DFT results

Compound	System	Method	IE_v [eV]	AIE [eV]
gaseous VCp	name: (cyclopentadienyl)vanadium	PBE0-D3(BJ)//ωB97X-D3(BJ)	5.70	5.64